First-principles data

Calculations on TiCoAgAl (I-4m2) with EAM (force field) (remark: doubtful: the cell is unstable against strain in DFT) yield a bulk modulus K of 117 GPa.

Calculations on Ni₅Al₄Ge (P4/mmm, no. 123) with r2SCAN yield a bulk modulus K of 174 GPa.